| Compound | Symmetry | Functional | Remark | Energy of mixing ΔE_mix (reference states: In2Al6As6BiSb and Ga2Al6As6BiSb, both in space group Cm) [meV atom⁻¹] |
|---|---|---|---|---|
| InGaAl6As6BiSb | Cm | OFR2 | doubtful: it includes the strain energy of another functional's geometry | -0.885 |